Computed values

OH-covered (0001) face of α-Al2O3 bearing 15.3 bridging OH groups per square nanometre, ordered monolayer of the silanetriol C12H28O3Si (O-H* + R-Si(OH)3 → O-Si(OH)2R* + H2O, R = dodecyl), 5.11 molecules per nm², 1 per cell | optB88-vdW on rev-vdW-DF2 geometries (remark: not checked against measurements; the silanes aren't cross-linked) | reaction energy per molecule (from the uncoated surface and the gas, negative if favourable): -1.36 eV
Si2N2O (Cmc21), C on N's site next to a vacancy of O, charge +2, spin 1/2, about C1 symmetry, nucleus: Si with 1 O at 1.61 Å, 2 N at 1.70 to 1.75 Å and 1 C at 1.80 Å, 1.8 Å from the atom with the most spin | DD-PBE0 on HSE06 geometries (remark: the isotropic part lacks core polarization) | isotropic ²⁹Si hyperfine coupling a: 36.3 MHz | axial ²⁹Si hyperfine coupling b (A∥ = a + 2b): -1.39 MHz
4H-silicon carbide, Fe(C) defect, 4H polytype, quasi-cubic (k) C site, neutral, Fe relaxed off the site, like an interstitial beside a vacancy, averaged over directions | HSE06 (partly with r2SCAN force constants) + T-matrix and Boltzmann transport (remark: the same calculation in r2SCAN missed its lab check; from a small supercell, whose images affect the defect strongly) | lattice thermal conductivity at 300 K (1e17 defects/cm³): 468 W/(m K) | lattice thermal conductivity at 300 K (1e18 defects/cm³): 441 W/(m K) | lattice thermal conductivity at 300 K (1e19 defects/cm³): 327 W/(m K) | lattice thermal conductivity at 300 K (1e20 defects/cm³): 164 W/(m K)
alpha-quartz silica (P3_221, #154), Nb(Si) defect, charge 0, spin 1/2, about C2 symmetry, nucleus: Nb with 4 O at 1.89 to 1.90 Å, part of the defect and with the most spin | DD-PBE0 on HSE06 geometries (remark: transition-metal guests' couplings missed their lab check; much of the isotropic part may be the PAW potential's error; the PAW potential put a test molecule's isotropic part far off; the orbital term is left out, and may be large) | isotropic ⁹³Nb hyperfine coupling a: 169 MHz
Mg/Ta co-substituted wurtzite AlN with cation-site fractions of 16.7% Mg and 8.33% Ta, (0001) film at -3% biaxial strain, one quasi-random Al36Mg8Ta4N48 cell, lowest unconstrained path found for polarization reversal in 48 formula units | r2SCAN (remark: not checked against measurements) | switching barrier: 89.0 meV per formula unit
gas-phase reaction CuCp(OH2) → CuCp + H2O | a collision-limit estimate on CCSD(T)//PBE0-D3(BJ) (remark: not checked against measurements) | log10 of an upper bound on the high-pressure rate constant in s⁻¹ (200 °C): 6.2 | log10 of an upper bound on the high-pressure rate constant in s⁻¹ (300 °C): 7.9 | log10 of an upper bound on the high-pressure rate constant in s⁻¹ (400 °C): 9.2
unsupported 6-cation-layer (001) slab cleaved from ferroelectric o-Hf0.5Zr0.5O2 (Pca21), polar axis c, Hf and Zr in alternate planes, 1×2 cell, with 2 × (OH⁻ added on the positive face and H⁺ added on the negative face), doped with 1 Ti for Hf per 53 Å² cell, dopants in the outermost cation layer at the polarization's negative face | r2SCAN+rVV10 (remark: this method missed its lab check) | segregation energy from the film's middle (negative if favorable): -0.623 eV per Ti
the midpoint of the slip by 1/6[11-2] on (111) in a random fcc Cu0.75Ag0.25 alloy, without segregation | r2SCAN (remark: not checked against measurements) | generalized stacking fault energy: 128 mJ/m²
interstitial Cu at the Σ7 (321)[-111] symmetric tilt grain boundary in diamond-cubic Si, most stable interstitial site, charge 0, one solute atom per 1.66 nm² | r2SCAN (remark: not checked against measurements) | segregation energy from an interstitial site in bulk Si (negative if bound): -0.70 eV
Mg2Cu (Fddd, #70), with a the shortest axis and c the longest | r2SCAN (remark: not checked against measurements) | share of the Fermi surface area (open sheets): 83 % | share of the Fermi surface area (closed hole pockets): 6 % | share of the Fermi surface area (closed electron pockets): 10 %
ZrF4(100) in the β phase, reaction Zr(HCOO)* + F* + HCOOH(g) → Zr(HCOO)2* + HF(g) at a top Zr atom (originally bonded to 6 F), 1.54 nm² cell | r2SCAN+rVV10 (remark: not checked against measurements) | reaction energy of the ligand's uptake: -0.09 eV
amorphous mixed oxide of indium, gallium and zinc in the atomic proportions 2:1:2, Ga atom (neighbours O at 1.81, 1.85, 1.90 and 1.93 Å; nearest metal Zn at 3.09 Å; 4.44 Å from the defect) at an O vacancy (charge +1; the missing O was bonded to 2 Ga and 1 Zn; nearest metals Ga at 1.6 Å, Zn at 2.2 Å, Ga at 2.7 Å, Zn at 2.9 Å and Ga at 3.4 Å) | HSE06 on r2SCAN geometries (remark: a learned potential made the glass; this form is never the stable one in HSE06) | net s spin on the atom (in its PAW sphere): 0.004 electrons | net p spin on the atom (in its PAW sphere): 0.004 electrons | net d spin on the atom (in its PAW sphere): 0.001 electrons
amorphous In-Zn oxide (In:Zn = 1:3), O atom (neighbours Zn at 1.95 Å (which has 4 O), Zn at 1.97 Å (4 O), In at 2.17 Å (6 O), In at 2.19 Å (5 O); 2.5 Å from the defect) at interstitial H (charge -1; as H on metal; nearest metals Zn at 1.8 Å, Zn at 1.9 Å, In at 2.1 Å, Zn at 2.9 Å and Zn at 3.0 Å) | LAK on r2SCAN geometries (remark: such values missed their lab check; a learned potential made the glass; usually not the lowest form at this charge) | quadrupole coupling C_Q of ¹⁷O: 1.75 MHz | field-gradient asymmetry η: 0.16
rhombohedral lanthanum aluminate (R-3c, #167), Cl(O) defect | HSE06 + a hydrogenic model with r2SCAN's band mass (remark: r2SCAN misplaces the host's 4f levels; the host's gap may be too narrow; this method missed its lab check) | transition level above valence band (+1/0): 5.41 eV | transition level below conduction band (+1/0): 0.01 eV
gaseous GeBrI3, name: bromotriiodogermane | ωB97M-V//ωB97X-D3(BJ) (remark: not checked against measurements; probably a little low, as the bonds to iodine come out too short) | vertical electron affinity: 1.68 eV | anion vertical detachment energy: 3.09 eV
clean cobalt (0001) surface, reaction Ru(tmm)(CO)3 → Ru(tmm)(CO)2* + CO* (Ru(tmm)(CO)3 = tricarbonyl(trimethylenemethane)ruthenium), 0.84 nm² cell | RPBE//r2SCAN+rVV10 (remark: not checked against measurements) | reaction energy (from the separated reactants to the adsorbed products): -0.33 eV
the gas-phase reaction AlH2(MeCp) → AlH(MeCp) + H | rev-vdW-DF2//PBE0-D3(BJ) (remark: not checked against measurements) | reaction enthalpy at 298 K: 326.0 kJ/mol
YAu3 (Pmmn, #59), r2SCAN structure, axes a < c < b | HSE06 | product ρλ of resistivity and mean free path (constant mean free path, along a): 15.3 ×10⁻¹⁶ Ω m² | product ρλ of resistivity and mean free path (constant mean free path, along b): 13.5 ×10⁻¹⁶ Ω m² | product ρλ of resistivity and mean free path (constant mean free path, along c): 20.2 ×10⁻¹⁶ Ω m² | product ρλ of resistivity and mean free path (constant mean free path, from the conductivity's mean over directions): 15.9 ×10⁻¹⁶ Ω m²
the reaction cyclo[CH(O)CH2CH2CHCHCH]* → cyclo[CCH(O)CH2CH2CHCH]* + H* on Ru(10-11) | r2SCAN+rVV10//rev-vdW-DF2 (remark: the same calculation in rev-vdW-DF2 missed its lab check) | activation barrier from the adsorbed reactant: 0.32 eV
wurtzite Ga0.75Sc0.25N with B on 12.5% of the cation sites, stress-free, one quasi-random Ga30Sc12B6N48 cell, uniform polarization reversal through the layered hexagonal structure | LDA | spontaneous polarization (half the charge switched along c): 124.4 μC/cm²
PH3 adsorbed on hydroxylated monoclinic HfO2(-111), with 2.3 terminal OH, 2.3 bridging OH and 2.3 H2O per nm², coverage 0.76 per nm², intact | rev-vdW-DF2//r2SCAN+rVV10 (remark: not checked against measurements) | adsorption energy (negative if bound): -0.56 eV
third transition state in the aqueous cleavage of the Ge-N bond of Ge(OH)3-NHGe(OH)3 (a cluster model of the oxidised surface of a nitride of Ge) by HF, 3 further explicit waters, etchant at 1 mol/L, associative path; at this point: Ge-N breaks | ωB97M-V/SMD//B3LYP-D4 | Ge-N Wiberg bond order (bond to the leaving group): 0.06 | intrinsic atomic orbital charge on the central Ge: 1.82 e | intrinsic atomic orbital charge on the leaving N: -0.97 e
HfSn2 (P6222), r2SCAN structure | r2SCAN | ballistic conductance per area (across the (0001) plane): 0.410 ×10¹⁵ S/m² | ballistic conductance per area (across the (10-10) plane): 0.482 ×10¹⁵ S/m² | ballistic conductance per area (across the (11-20) plane): 0.484 ×10¹⁵ S/m² | ballistic conductance per area (across the (10-11) plane): 0.464 ×10¹⁵ S/m²
the gas-phase reaction SiF3(StBu) → SiF3(SH) + Me2C=CH2 | transition-state theory on CCSD(T)//PBE0-D3(BJ) (remark: not checked against measurements) | log10 of the high-pressure rate constant in s⁻¹ (200 °C): -8.2 | log10 of the high-pressure rate constant in s⁻¹ (300 °C): -4.3 | log10 of the high-pressure rate constant in s⁻¹ (400 °C): -1.6
surface reaction Mo(NH2)F5(ads) → Mo(HF)(NH)F4(ads) on Mo/N-terminated β-Mo2N(001) | r2SCAN+rVV10//rev-vdW-DF2 (remark: the same calculation in rev-vdW-DF2 missed its lab check; may include the slab's own magnetism; only an estimate, as no saddle converged; further bonds break past the saddle; the top lies below the separated reactants or products) | activation barrier from the adsorbed reactant: 0.94 eV
gaseous Mo(cod)(CO)3⁻, doublet, anion of: tricarbonyl(1,5-cyclooctadiene)molybdenum | ωB97X-D3(BJ) | lowest Hirshfeld spin population on one carbonyl ligand: -0.03 | highest Hirshfeld spin population on one carbonyl ligand: 0.19
NbSi2 (P6222), randomly placed interstitial O atoms, 12.2 per 100 lattice sites, atoms at rest, averaged over directions | r2SCAN + Kubo-Greenwood on PBEsol geometries (remark: not checked against measurements) | residual resistivity: 296 μΩ cm | residual resistivity per defect concentration: 24 μΩ cm per % of sites
amorphous mixed oxide of indium, gallium and zinc in the atomic proportions 1:2:1, Ga atom (bonded to 4 O; 3.61 Å from the defect) at an O vacancy (charge +2; the missing O was bonded to 2 In and 1 Ga; nearest metals Ga at 2.0 Å, In at 2.0 Å, In at 2.9 Å, In at 3.4 Å and Ga at 3.5 Å) | LAK on r2SCAN geometries (remark: such values missed their lab check; a learned potential made the glass; includes a lasting rearrangement of the glass) | quadrupole coupling C_Q of ⁷¹Ga: 16.7 MHz
amorphous form of Ga2O3, O atom (bonded to 3 Ga; to 2 Ga without the defect; 3.65 Å from the defect) at interstitial H (charge -1; as a hydroxyl; nearest metals Ga at 2.5 Å, Ga at 2.5 Å, Ga at 2.6 Å, Ga at 2.7 Å and Ga at 2.7 Å) | r2SCAN (remark: not checked against measurements; a learned potential made the glass; metals trap two of the electrons, and in HSE06 such forms are almost never as stable as charge +1; includes a lasting rearrangement of the glass; without the cell's charged background, about 0.2 eV higher per unit of positive charge; with the core hole its sign may differ) | initial-state O 1s binding-energy shift (relative to its element's mean in the defect-free film): 0.04 eV | initial-state O 1s binding-energy shift (relative to the same atom without the defect): 0.77 eV
Au2 cluster on Cu(100), lowest form found, unreacted with the surface | RPBE (remark: the same calculation in r2SCAN+rVV10 missed its lab check) | binding energy per atom against isolated adatoms (positive if bound): 0.03 eV | energy to detach one atom as an isolated adatom: 0.06 eV | energy per atom relative to the bulk metal: -0.23 eV | binding energy per atom against free atoms (positive if bound): 2.69 eV
a 4-layer stack of MoS2 in AbA BcB CaC AbA stacking, sites lettered from the bottom, anions in capitals, doped by two symmetric gates, carriers at 300 K, atoms held fixed, steps are vacuum above minus below, each extrapolated to the plane midway between the outermost atoms | LDA (remark: the same calculation in r2SCAN+rVV10 missed its lab check) | electrostatic potential step with 3×10¹³ holes per cm²: -118.1 mV | electrostatic potential step with 1×10¹³ holes per cm²: -194.8 mV | electrostatic potential step with 0.3×10¹³ holes per cm²: -232.8 mV | electrostatic potential step with no carriers: -250.9 mV | electrostatic potential step with 0.3×10¹³ electrons per cm²: -226.7 mV | electrostatic potential step with 1×10¹³ electrons per cm²: -177.0 mV
cleavage of the Al–N bond by aqueous OH⁻ in the Al(OH)2(H2O)-NHAl(OH)2(H2O) cluster model of AlN, 3 further explicit waters, etchant at 1 mol/L, hydrolysis | ωB97M-V/SMD//B3LYP-D4 (remark: this method missed its lab check; the metal has fewer neighbors than in many solids, so may react far more easily than its film; the metal may hold too few waters; ωB97M-V's barriers on metals are below measured ones; forms with a further bridge, which can be much lower, were left out) | gas-phase electronic part of the Gibbs energy barrier at 25 °C: 24.0 kJ/mol | continuum solvation part of the Gibbs energy barrier at 25 °C: 30.6 kJ/mol | zero-point part of the Gibbs energy barrier at 25 °C: -7.8 kJ/mol | thermal enthalpy part of the Gibbs energy barrier at 25 °C: -1.8 kJ/mol | entropic (-TΔS) part of the Gibbs energy barrier at 25 °C: 4.6 kJ/mol